Formula; Symmetry; Case; Theory; Mean density of states in a window of roughly ±0.2 eV centred on E_F [states/eV per atom]
TiPdSi2; P21/m; (010) facet, 5.3 Å thick film; GGA-PBEsol; 0.625